DFT-r2SCAN predicts that As on In's site in InAlP2 (space group P-4m2) has a r_min(As–P), charge state q = +2 of 2.37 angstrom, an As displacement from the ideal lattice site, charge state +2 of 0.01 angstrom, a r_min(As–P), charge state q = +1 of 2.46 angstrom, an As displacement from the ideal lattice site, charge state +1 of 0.01 angstrom, a r_min(As–P), charge state q = 0 of 2.52 angstrom and an As displacement from the ideal lattice site, charge state 0 of 0.02 angstrom.